{"formula": "CuBiSF2", "sg": "Cmcm", "xc": "DFT-PBEsol", "softest optical mode frequency at q = 0 (negative if unstable) [cm⁻¹]": 34.86}
{"formula": "Ti2In", "sg": "Cmcm", "case": "Mg dopant on an In site, 1 out of 12", "xc": "optPBE-vdW", "remark": "doubtful: it includes the strain energy of another functional's geometry", "ΔE_sub [eV]": 0.83}
{"formula": "In2Ga5As5Sb2", "sg": "Cm", "case": "neutral Ga interstitial, 42-atom host supercell", "xc": "DFT-PBEsol", "calculated energy of the lowest unoccupied state relative to the highest occupied state [eV]": 0.000}
{"formula": "HfTiN2", "sg": "P-3m1", "case": "(10-10) surface, 6.2 Å film", "xc": "DFT-PBEsol", "D(E) averaged from about 0.2 eV below to about 0.2 eV above E_F [states/eV per atom]": 0.485}
{"formula": "(100) LaPd5Ag2 surface", "sg": "I4/mmm", "case": "4.2 Å thick film", "xc": "AM05", "D(E) averaged from about 0.2 eV below to about 0.2 eV above E_F [states/eV per atom]": 0.370}
{"formula": "ZrTiSSe3", "sg": "P1", "xc": "DFT (LDA)", "D(E) averaged from about 0.4 eV below to about 0.4 eV above E_F [states/eV per atom]": 0.258}
{"formula": "C15 YbRh2", "case": "neutral Rh vacancy, 24-atom host supercell", "xc": "DFT-r2SCAN", "remark": "doubtful; 4f moments left out", "net spin magnetisation per cell [μ_B]": 0.620}
{"formula": "La4AgZn2Al", "sg": "R-3m", "xc": "DFT-PBEsol", "elastic stiffness constant C33 [GPa]": 104.1, "elastic stiffness constant C44 [GPa]": 19.95, "ν_VRH": 0.312, "longitudinal wave velocity of the polycrystalline aggregate [km s⁻¹]": 3.591, "v_t (polycrystal) [km s⁻¹]": 1.876, "elastic-constant Debye temperature T_D [K]": 211.4}